We ran HSE06@PBE on a sheet of InGaS2 (+3% biaxial strain in its plane) (remark: doubtful) and found that its electron affinity is 4.50 eV.
When a nanosheet of ScSbSe2Te is calculated with LDA (remark: doubtful), the electron affinity is 3.99 eV.
When a nanosheet of ordered GeS1.5Se0.5 is calculated with PBEsol (remark: doubtful), the electron affinity is 5.67 eV.
We ran optB88-vdW on a sheet of WSe2 and found that its electron affinity is 3.77 eV.
When a nanosheet of ordered Hf0.5Ti0.5Se2 (+4% uniaxial strain along the shortest lattice vector, other dimensions fixed) is calculated with PBE, the electron affinity is 5.31 eV.
When a nanosheet of P2Te2S is calculated with HSE06, the electron affinity is 3.71 eV.
When a nanosheet of GaTe (strained +1% along both in-plane axes) is calculated with PBEsol, the electron affinity is 3.86 eV.
We ran PBE0@PBE on a sheet of MgPbO2 (+3% biaxial strain in its plane) (remark: doubtful) and found that its electron affinity is 1.51 eV.
We ran PBE on a nanosheet of SnSe2 (uniaxially strained in-plane by +1.2%, normal to a shortest lattice vector) and found that its electron affinity is 5.32 eV.
We ran PBE+D3 on a sheet of SnP2S6 (+2% biaxial strain in its plane) and found that its electron affinity is 5.30 eV.
When a sheet of MoSSe is calculated with PBE (remark: doubtful), the electron affinity is 4.50 eV.
We ran MS2 on a nanosheet of Hf3SnSSe7 and found that its electron affinity is 5.48 eV.